Task: estimate the r2SCAN result for Hf6Al2O [I4/mmm].
Answer: density 11.36 g/cm³, energy above competing phases 160 meV/atom, cohesive energy 6.08 eV/atom and states at Fermi level 0.73 per eV per atom

Q: What does r²SCAN+D4 give for Se2Br2 [P21/c]?
A: The density is 4.05 g/cm³ and the energy above competing phases is 5 meV/atom.

Q: What does r2SCAN give for the silver yttrium telluride AgYTe2 [R-3m]?
A: The density is 6.39 g/cm³ and the cohesive energy is 3.91 eV/atom.
In experiments on AgYTe2 (trigonal, CuScS2 type, P3m1), the density is 6.6 g/cm³ (X-ray).

Q: What does r²SCAN+rVV10 give for thallium antimony telluride [P-1]?
A: The density is 7.15 g/cm³, the energy above competing phases is 33 meV/atom and the cohesive energy is 2.75 eV/atom.
Measurements on TlSbTe2 (R-3m) find a density of 7.34 g/cm³ (X-ray density).